{"compound": "D019 Mg0.75Cd0.25", "system": "structure optimized with r2SCAN", "method": "LAK + Boltzmann transport with a constant mean free path", "remark": "the same calculation in r2SCAN missed its lab check", "single-band carrier concentration at 295 K from the absolute value of the mean RH [×10²² cm⁻³]": 3.83, "μH(295 K) per nm of mean free path [cm² V⁻¹ s⁻¹]": 1.13}
{"compound": "γ′-AlCu3", "system": "crystal structure from r2SCAN, cell edges a, c, b in order of increasing length", "method": "LAK + Boltzmann transport with a constant mean free path", "remark": "the same calculation in r2SCAN missed its lab check", "single-band carrier concentration at 295 K from the absolute value of the mean RH [×10²² cm⁻³]": 12.1, "μH(295 K) per nm of mean free path [cm² V⁻¹ s⁻¹]": 0.662}